Task: estimate the r²SCAN+rVV10 result for the band of the Mo-N stretch of N bonded to two C and Mo (3 modes per cell) at the reacting site before the step O-Mo(NMe2)3* → O-MoH(NMe2)2* + MeN=CH2 (earlier: Mo(NMe2)4 binds at O-H and loses NMe2 as HNMe2) on α-cristobalite SiO2(101) with 4.9 single silanols per nm² (1.6 nm² cell) (remark: such values missed their lab check in r2SCAN+rVV10; less sure, as it couples to atoms that were held).
Answer: lowest harmonic normal-mode frequency within the band 537 cm⁻¹, position of the band's highest-lying mode in the harmonic approximation 585 cm⁻¹, harmonic wavenumber ν̃ probed by a surface-normal electric field 558 cm⁻¹ and harmonic wavenumber for an electric field parallel to the surface 546 cm⁻¹